Computed values

Crystal & Symmetry & Case & Method & Remark & Result \\
\hline
amorphous GaZnO_x (Ga/Zn = 1/5) & - & O atom (bonded to 1 Ga and 3 Zn; 2.84 Å from the defect) at an O vacancy (charge +2; the missing O was bonded to 1 Ga and 3 Zn; nearest metals Zn at 2.1 Å, Zn at 2.2 Å, Zn at 2.3 Å, Ga at 2.4 Å and Zn at 3.5 Å) & r2SCAN meta-GGA & not checked against measurements; a learned potential made the glass; includes a lasting rearrangement of the glass; without the cell's charged background, about 0.2 eV higher per unit of positive charge; with the core hole its sign may differ & initial-state O 1s core-level binding energy shift relative to the O average in the defect-free film 0.06 eV; O 1s binding energy shift in the initial-state approximation, relative to the same atom without the defect 0.30 eV \\
reactant-complex minimum on the gas-phase potential energy surface for the addition WO2Cl2 + H2O → WO(OH)2Cl2 & - & singlet state & r2SCAN-D4//ωB97X-D3(BJ) & not checked against measurements & H − H(separated reactants) at 298 K -40.1 kJ mol⁻¹ \\
amorphous indium gallium zinc oxide with an atomic ratio of In:Ga:Zn = 2:2:1 & - & Zn atom (neighbours O at 1.90, 1.94, 1.97 and 2.01 Å; nearest metal Ga at 2.67 Å; 2.49 Å from the defect) at interstitial H (charge +1; as a hydroxyl; nearest metals Zn at 2.3 Å, Zn at 2.5 Å, In at 2.7 Å, Ga at 2.9 Å and Ga at 3.0 Å) & r2SCAN meta-GGA & such values missed their lab check; a learned potential made the glass; includes a lasting rearrangement of the glass & C_Q(⁶⁷Zn) -22.7 MHz; η$_{Q}$ 0.38 \\
isolated Al⁰–I⁰ atom pair & - & lowest electronic state found, spin-unrestricted & scalar-relativistic r2SCAN & - & number of spin-up minus spin-down electrons with the atoms 2 Å apart 0.00; number of spin-up minus spin-down electrons with the atoms 2.2 Å apart 0.00 \\
periodic bulk crystal of AlF$_{3}$ & R-3c & etch reaction AlF3(s) + TMEDA(g) → AlF3(TMEDA)(g) (TMEDA = tetramethylethylenediamine) & rev-vdW-DF2//r2SCAN+rVV10 & only r2SCAN+rVV10 has a lab check's verdict & overall reaction energy per atom removed 0.84 eV \\
pristine TiN(100) & - & surface Ti atom (bonded to 5 N, and to O of the adsorbate; 0.1 Å below the adsorbate-free surface's top heavy atom; one of 3 alike) beside intact adsorbed tricarbonyl(1,3-cyclohexadiene)ruthenium, coverage 0.86 per nm² & r2SCAN ΔSCF on r2SCAN+rVV10 geometries & its lab check passed, but had no case like this; its calibration, in a metal, may not carry over & Ti 2p3/2 BE (vs. E$_{F}$, one-point calibration to experiment) 454.91 eV \\
CaHg$_{2}$ & P6/mmm & r2SCAN structure & r2SCAN+SOC & - & average carrier speed at the Fermi level 8.26 ×10⁵ m/s \\
*BH$_{2}$N(C(CH$_{3}$)(NCH(CH$_{3}$)$_{2}$))(CH(CH$_{3}$)$_{2}$) → *BHN(C(CH$_{3}$)(NCH(CH$_{3}$)$_{2}$))(CH(CH$_{3}$)$_{2}$) + *H step on copper (111) & - & - & harmonic transition-state theory on optB88-vdW//rev-vdW-DF2 & the same calculation in rev-vdW-DF2 missed its lab check on barriers & decadic logarithm of the forward rate coefficient in s⁻¹ at 200 °C 6.7; decadic logarithm of the forward rate coefficient in s⁻¹ at 300 °C 7.8; decadic logarithm of the forward rate coefficient in s⁻¹ at 400 °C 8.7; log10 of the reverse reaction rate per site in s⁻¹ at unit coverages and 300 °C 10.5; log10 of the reaction probability per gas-surface collision at 300 °C -2.4 \\
Rh_Cu in a-Cu$_{50}$Ta$_{50}$ & - & mean over sites & r2SCAN meta-GGA & not checked against measurements; a learned potential made the glass; only 2 sites gave a value; sites were chosen for an easy hop of the host's atom & impurity–vacancy binding energy with a neighboring V_Cu (positive values mean attraction) 0.05 eV; ΔE‡ for the hop into a neighboring Cu vacancy 0.82 eV \\
gas-phase silylation reaction WBr5 + Si2H6 → W(SiH3)Br4 + SiH3Br & - & - & transition-state theory with Eckart tunneling on ωB97M-V//ωB97X-D3(BJ) & not checked against measurements; strong spin-orbit coupling is left out & log₁₀ reaction probability per collision (100 °C, high-pressure limit) -22.0; log₁₀ reaction probability per collision (200 °C, high-pressure limit) -18.7; log₁₀ reaction probability per collision (300 °C, high-pressure limit) -16.6; log₁₀ reaction probability per collision (400 °C, high-pressure limit) -15.0 \\
P21/c Hf$_{0.5}$Zr$_{0.5}$O$_{2}$ with 6.25% of the cations replaced by Eu, charge-balanced by O vacancies at 1.56% site concentration & - & stress-free, one quasi-random Hf15Zr15Eu2O63 cell & r2SCAN meta-GGA & not checked against measurements & shortest axis of the pseudocubic unit cell 5.163 angstrom; pseudocubic lattice parameter b$_{pc}$, with a$_{pc}$ ≤ b$_{pc}$ ≤ c$_{pc}$ 5.226 angstrom; max(a$_{pc}$, b$_{pc}$, c$_{pc}$) 5.334 angstrom \\
Chevrel phase LuMo$_{6}$S$_{8}$ & - & r2SCAN structure & PBEsol + Boltzmann transport with a constant relaxation time & the same calculation in r2SCAN missed its lab check on Hall coefficients for a constant mean free path; so anisotropic that a polycrystal's value can lie far from the mean & ordinary R$_{H}$ (B ∥ a, B → 0, 295 K) 12.9 ×10⁻¹⁰ m³/C; ordinary Hall coefficient R$_{0}$ in the low-field limit (T = 295 K, H ∥ c, negative for electrons) 56.4 ×10⁻¹⁰ m³/C; directionally averaged low-field Hall coefficient R$_{0}$ at T = 295 K 27.4 ×10⁻¹⁰ m³/C \\